Simulation summary

Compound	Space group	Case	Method	Result
W-Al compound WAl	No. 129	-	DFT-HSE06	density of states within about 0.2 eV of the Fermi level 0.298 states/eV per atom; mean Fermi velocity 6.620 10⁵ m/s
barium nickel copper arsenide Ba2NiCuAs2	No. 187	cell parameters taken from Ba2NiAuAs2	r2SCAN+rVV10	density of states within about 0.2 eV of the Fermi level 0.502 states/eV per atom; spin polarisation near the Fermi level -43.08 %; largest spin moment on one atom 0.271 μB
LiAgPtSn	F-43m	-	DFT-r2SCAN	density of states within about 0.2 eV of the Fermi level 0.302 states/eV per atom; mean Fermi velocity 10.83 10⁵ m/s
Mn-Rh-Pt-Zn compound MnRhPtZn	No. 216	-	rSCAN	density of states within about 0.2 eV of the Fermi level 0.357 states/eV per atom; mean Fermi velocity 5.451 10⁵ m/s; spin polarisation near the Fermi level 12.69 %; largest spin moment on one atom 3.915 μB
Nb2ZrTiN4	P3m1	on the lattice of Hf2ZrTiN4	DFT-r2SCAN	density of states within about 0.2 eV of the Fermi level 0.290 states/eV per atom
La3TeS2	P-3m1	-	r2SCAN+SOC	density of states within about 0.2 eV of the Fermi level 0.578 states/eV per atom
Sr2AgAuCu2Si4	No. 21	-	DFT-HSE06	density of states within about 0.2 eV of the Fermi level 0.256 states/eV per atom
Sr-Mg-Cu-Cd compound SrMgCu2Cd2	No. 164	-	DFT-PBEsol	density of states within about 0.2 eV of the Fermi level 0.436 states/eV per atom; shear modulus (Hill average) 21.79 GPa; Young's modulus (Hill average) 57.31 GPa; elastic constant C11 102.2 GPa; elastic constant C12 53.66 GPa; elastic constant C13 30.38 GPa